Computed values

Crystal & Space group & Functional & Remark & Magnetization M [μ_B/atom] \\
\hline
BiSbSeBr & R-3m, no. 166 & r2SCAN+rVV10 & - & 0.0 \\
TeF4 & P212121, no. 19 & r2SCAN meta-GGA & - & 0.0 \\
MgZnO2 & R-3m & HSE06 hybrid DFT & - & 0.0 \\
A15 Mo3Sn & - & r2SCAN meta-GGA & - & 0.0 \\
BaMg2V2O8 & P-3 & r2SCAN+U & - & 0.0 \\
MoAs2 & C2/m & r2SCAN meta-GGA & - & 0.0 \\
Ag3Au2 & C2/m, no. 12 & r2SCAN+rVV10 & - & 0.0 \\
TiNb3S6 & P6322, no. 182 & r2SCAN meta-GGA & the magnetic order is undecided & 0.1 \\